Computed values

Compound, Case, Method, Remark, Standard ΔG at 25 °C [kJ/mol]
"aqueous conversion of [La(HO2)2(H2O)5]⁺ (tricapped trigonal prismatic, singlet, ligand bound by 2 O and 2 OH, protonated at coordinated O ×2) to [La(HO2)2(H2O)5]⁺ (square antiprismatic, singlet, ligand bound by 2 O and 1 OH, protonated at O and coordinated O)", "ligand, in any protonation state: peroxide", ωB97M-V/SMD//B3LYP-D4 with 12 explicit outer waters and a learned potential's vibrations, not checked against measurements; unsure by about 10 kJ/mol, 13.0
"the aqueous conversion of [La(NO3)(H2O)7]²⁺ (square antiprismatic, singlet, ligand bound by 1 O) to [La(NO3)(H2O)7]²⁺ (capped square antiprismatic, singlet, ligand bound by 2 O)", "ligand, in any protonation state: nitrate", ωB97M-V/SMD//B3LYP-D4 with no outer waters, not checked against measurements, -10.4
"the aqueous conversion of [Ce(NH3)(H2O)8]³⁺ (capped square antiprismatic, doublet) to [Ce(NH3)(H2O)7]³⁺ (square antiprismatic, doublet)", balanced by liquid water, ωB97M-V/SMD//B3LYP-D4 with 12 explicit outer waters and a learned potential's vibrations, not checked against measurements; unsure by about 10 kJ/mol, 7.0
"aqueous conversion of [Fe(C2H6O7P2)(H2O)4] (octahedral, quintet, ligand bound by 2 phosphoryl O, protonated at alcohol O and phosphoryl O ×2) to [Fe(C2H6O7P2)(H2O)5] (octahedral, quintet, ligand bound by 1 phosphoryl O, protonated at alcohol O and phosphoryl O ×2)", "balanced by liquid water; ligand, in any protonation state: 1-hydroxyethane-1,1-diphosphonate", LC-ωPBE-D3(BJ)/SMD//B3LYP-D4 with no outer waters, not checked against measurements, 22.4
"aqueous conversion of [Ru(C2H7NO)2(H2O)2]³⁺ (octahedral, doublet, ligand bound by 2 alcohol OH and 2 amine N, protonated at coordinated alcohol O ×2) to [Ru(C2H7NO)2(H2O)4]³⁺ (octahedral, doublet, ligand bound by 2 amine N, protonated at alcohol O ×2)", "balanced by liquid water; ligand, in any protonation state: ethanolamine", LC-ωPBE-D3(BJ)/SMD//B3LYP-D4 with no outer waters, not checked against measurements, 51.3
"aqueous conversion of [CeCl(H2O)7]²⁺ (dodecahedral, doublet) to [CeCl(H2O)6]²⁺ (capped trigonal prismatic, doublet)", balanced by liquid water, r2SCAN-D4/SMD//B3LYP-D4 with no outer waters, "not checked against measurements; Ce's f orbital was held fixed, which can move it by several kJ/mol", 12.3
formation of trigonal bipyramidal [Zr(NH3)(OH)4] (singlet) from distorted octahedral [Zr(NH3)(OH)4(H2O)] (singlet) in water, balanced by liquid water, PBE0-D3(BJ)/SMD//B3LYP-D4 with no outer waters, not checked against measurements, 1.0
"aqueous conversion of [In(C4H4O5)(H2O)3]⁺ (octahedral, singlet, ligand bound by 1 alcohol OH and 2 carboxyl O, protonated at coordinated alcohol O) to [In(C4H5O5)(OH)(H2O)4]⁺ (octahedral, singlet, ligand bound by 1 carboxyl O, protonated at alcohol O and carboxyl O)", "balanced by liquid water; ligand, in any protonation state: L-malate", PBE0-D3(BJ)/SMD//B3LYP-D4 with no outer waters, not checked against measurements, 24.9
"aqueous conversion of [Hf(CH3O3S)(OH)3(H2O)2] (distorted octahedral, singlet, ligand bound by 1 sulfuryl O) to [Hf(CH3O3S)(OH)3(H2O)] (octahedral, singlet, ligand bound by 2 sulfuryl O)", "balanced by liquid water; ligand, in any protonation state: methanesulfonate", r2SCAN-D4/SMD//B3LYP-D4 with no outer waters, not checked against measurements, 18.2
"aqueous conversion of [CuF2(OH)(H2O)]⁻ (square planar, doublet) to [CuF2(OH)]⁻ (T-shaped, doublet)", balanced by liquid water, LC-ωPBE-D3(BJ)/SMD//B3LYP-D4 with no outer waters, not checked against measurements, 9.9
"aqueous conversion of [Cu(OH)2(H2O)3] (square pyramidal, doublet) to [Cu(OH)2(H2O)] (T-shaped, doublet)", balanced by liquid water, PBE0-D3(BJ)/SMD//B3LYP-D4 with no outer waters, not checked against measurements, 7.7
"the aqueous conversion of [Zn(C6H4O2)2(H2O)]²⁻ (trigonal bipyramidal, singlet, ligand bound by 4 phenolic O) to [Zn(C6H4O2)2]²⁻ (tetrahedral, singlet, ligand bound by 4 phenolic O)", "balanced by liquid water; ligand, in any protonation state: catecholate", ωB97M-V/SMD//B3LYP-D4 with 12 explicit outer waters and a learned potential's vibrations, not checked against measurements; unsure by about 10 kJ/mol, 4.0